rev-vdW-DF2 predicts that the reaction Ru(chd)(CO)3* → Ru(cyclo[CH2CHCHCHCHCH])(CO)3* + H* on Al-terminated RuAl(100) precovered with 4.3 C2H5 per nm² (1.61 nm² cell, chd: 1,3-cyclohexadiene) (remark: this method missed its lab check on clean surfaces' barriers; the barrier may be too high, as the path starts above the reactants' lowest state; no saddle was found on the path; it binds differently on the clean surface) has a difference in the proposed energy profile's maximum, precovered minus clean surface, with the gas phase as energy zero of 2.01 eV.